At the r²SCAN+rVV10 level, one CH4 molecule on free-standing monolayer h-BN with a 16-atom hole (four rings, fused as in pyrene) whose 10 rim atoms each carry one H (the relaxed defect's two sides differ, and one is called the upper) (remark: r2SCAN+rVV10 missed its lab check on the few such cases measured; the top lies outside the opening, and another way may avoid it) shows a barrier to pass through the sheet from its physisorption well on the way in from above of 0.082 eV.